Computed values

S at the (11-23)[1-100] symmetric tilt grain boundary in hcp Ru, one solute atom per 0.83 nm² | RPBE (remark: only its sign in r2SCAN was checked against measurements) | Rice-Wang change in the work of separation per solute atom (negative if embrittling) (solute at its most stable site on either fracture surface): -2.80 eV